[r2SCAN] ordered Mg0.5Cd0.5S (P3m1), -1% biaxial strain in the (10-10) plane: volume = 23.8 Å³ per atom